First-principles data

WC predicts that a (100) film of Ag3Sn (about 7 Å thick, with Au for the outermost Ag) has a work function φ of 4.7 eV.

rVV10 gives a two-dimensional (2D) nanosheet of Ge$_2$SSe (No. 26) (1-layer slab) a ⟨d$_{NN}$⟩ of 2.499 Å, a vertical height h between the lowest and highest atoms of 2.534 Å, a cell length a of 3.880 Å and a cell length b of 4.392 Å.